Computed values

ωB97M-V/SMD//B3LYP-D4 with no outer waters predicts that [Hg(CH2N5)(OH)(H2O)]⁰(aq) (T-shaped, singlet, ligand bound by 1 ring N; ligand, in any protonation state: 5-aminotetrazolate) has an IAO partial charge of Hg of 1.33 e, an intrinsic atomic orbital charge on the 5-aminotetrazolate ligand of -0.73 e, a hydroxo ligand charge q(OH) from IAO population analysis of -0.65 e, an aqua ligand charge (IAO) of 0.05 e and a partial charge on the most positive H atom from intrinsic atomic orbital analysis of 0.422 e.